First-principles data

formula & space group & theory & clamped-ion dielectric permittivity ε(∞) \\
\hline
Pb$_4$PoTe$_3$ & Pm$\bar{3}$m & r²SCAN & 26.23 \\